Calculated properties

With r²SCAN, we obtain for monoclinic KCuCr2S4 [C2, No. 5] a volume of 17.9 Å³/atom.